Simulation summary

Calculations on CsRb(N3)Br in P4/nmm with r²SCAN yield a magnetization M of 0.00 Bohr magnetons per atom. With r²SCAN+rVV10, we obtain for FLaTe in P6₃/mmc, No. 194 a magnetization M of 0.00 Bohr magnetons per atom. With HSE06+D3, we obtain for CI₂Y₂ in P-3m1, No. 164 a magnetization M of 0.00 Bohr magnetons per atom. With r²SCAN+rVV10, we obtain for (HCl)(HI)2 in Cmc21 a magnetization M of 0.00 Bohr magnetons per atom. With r²SCAN+rVV10, we obtain for H₂KN in P2₁/m, No. 11 a magnetization M of 0.00 Bohr magnetons per atom. Calculations on AlHO₂Sr in P4/mmm, No. 123 with r²SCAN yield a magnetization M of 0.00 Bohr magnetons per atom. With r²SCAN+rVV10, we obtain for Na2SiTe3 in P-1 a magnetization M of 0.00 Bohr magnetons per atom. With r²SCAN, we obtain for BaK₂Nb₂O₇ in I4/mmm, No. 139 a magnetization M of 0.00 Bohr magnetons per atom. Calculations on Be2AlB4 in Immm with r²SCAN yield a magnetization M of 0.00 Bohr magnetons per atom. Calculations on BaCd₂Pt₂ in I4/mmm, No. 139 with PBEsol yield a magnetization M of 0.00 Bohr magnetons per atom. With r²SCAN, we obtain for Nd₂O₉Ti₃ in Pnma, No. 62 (remark: 4f moments left out) a magnetization M of 0.00 Bohr magnetons per atom. Calculations on Na2LiP in P63/mmc with r²SCAN yield a magnetization M of 0.00 Bohr magnetons per atom. Calculations on Se₂TlY in R3m, No. 160 with r²SCAN+rVV10 yield a magnetization M of 0.00 Bohr magnetons per atom. Calculations on LuN₂Ta in P6₃/mmc, No. 194 with r²SCAN yield a magnetization M of 0.00 Bohr magnetons per atom. With r²SCAN+rVV10, we obtain for C₆Mg₂N₆Os in P-31m, No. 162 a magnetization M of 0.00 Bohr magnetons per atom. Calculations on F₃HgRb in P2₁/m, No. 11 with r²SCAN yield a magnetization M of 0.00 Bohr magnetons per atom.